DFT results

Calculations on ScAlN2 (space group R-3m) with r2SCAN yield a volumetric mass density of 4.213 g/cm3, a mean nearest-neighbour distance of 2.127 Å, an a-axis lattice constant of 3.032 Å, a cell length c of 29.69 Å and an avg. NN distance at the Al site (6 neighbors) of 2.089 Å. Calculations on ScFeO3 (space group No. 148) with PBE yield a volumetric mass density of 4.442 g/cm3, a mean nearest-neighbour distance of 1.984 Å, an a-axis lattice constant of 5.251 Å, a cell length c of 13.98 Å and an avg. NN distance at the Sc site (6 neighbors) of 2.131 Å.